compound  space group  functional  result
CuAu-ordered AlGaN2  P-4m2  DFT-PBEsol  highest Gamma-point phonon wavenumber of the calculated cell 700.6 cm-1; ΔH_mix relative to AlN (F-43m) and GaN (F-43m) 1.484 meV/atom
orthorhombic stannic oxide  Pbca, orthorhombic  DFT-PBEsol  highest Gamma-point phonon wavenumber of the calculated cell 707.8 cm-1
rhombohedral rhodium scandium sulfide (RhSc3S6)  R-3, rhombohedral  DFT (r2SCAN)  highest Gamma-point phonon wavenumber of the calculated cell 366.6 cm-1
triclinic aluminum selenide (AlSe2)  P-1, triclinic  DFT (LDA)  highest Gamma-point phonon wavenumber of the calculated cell 453.9 cm-1
monoclinic Bi2Te2Se  Cm, monoclinic  PET-OMat-S+D3(BJ) (machine-learned potential)  highest Gamma-point phonon wavenumber of the calculated cell 152.2 cm-1; ΔH_mix relative to Bi2Te3 (R-3m) and Bi2Se3 (R-3m) 5.888 meV/atom
orthorhombic AlInSbBi  Pmm2, orthorhombic  DFT (r2SCAN)  highest Gamma-point phonon wavenumber of the calculated cell 296.0 cm-1; ΔH_mix relative to In2SbBi (P-4m2) and Al2SbBi (P-4m2) 10.46 meV/atom
rhombohedral La2Se2S  R-3m, rhombohedral  rVV10  highest Gamma-point phonon wavenumber of the calculated cell 218.2 cm-1
tetragonal Fe-Rh-Pb compound FeRh2Pb  I4/mmm, tetragonal  PET-OMat-S (machine-learned potential)  highest Gamma-point phonon wavenumber of the calculated cell 195.7 cm-1
tetragonal Cs2AgTlCl4F2  I4/mmm, tetragonal  DFT (r2SCAN)  highest Gamma-point phonon wavenumber of the calculated cell 375.7 cm-1
orthorhombic strontium palladium germanide (SrPdGe3)  Fmm2, orthorhombic  SevenNet-l3i5 (machine-learned potential)  highest Gamma-point phonon wavenumber of the calculated cell 191.9 cm-1
Sc2HfAlC  P4/mmm  PET-OMat-S (machine-learned potential)  highest Gamma-point phonon wavenumber of the calculated cell 589.0 cm-1
trigonal Al4SeS3Cl4  P3m1, trigonal  HSE06+D3  highest Gamma-point phonon wavenumber of the calculated cell 586.1 cm-1; ΔH_mix relative to AlSCl (P3m1) and AlSeCl (P3m1) 1.920 meV/atom
monoclinic Sr2La2Ag2Se3S3  Cm, monoclinic  DFT (r2SCAN)  highest Gamma-point phonon wavenumber of the calculated cell 282.4 cm-1; ΔH_mix relative to SrLaAgSe3 (C2/m) and SrLaAgS3 (C2/m) 17.56 meV/atom
tetragonal Ta-Nb-Mo-W compound Ta2Nb4MoW5  I4/mmm, tetragonal  PET-OMAD-S (machine-learned potential)  highest Gamma-point phonon wavenumber of the calculated cell 236.7 cm-1; ΔH_mix relative to TaNb2Mo3 (P4/mmm) and TaNb2W3 (P4/mmm) 0.412 meV/atom
KSeBiS  Cm  DFT (LDA)  highest Gamma-point phonon wavenumber of the calculated cell 331.8 cm-1
monoclinic Zn3STe2  Cc, monoclinic  DFT-PBEsol  highest Gamma-point phonon wavenumber of the calculated cell 295.7 cm-1; harmonic average of the effective mass of holes over crystal directions 0.253 mₑ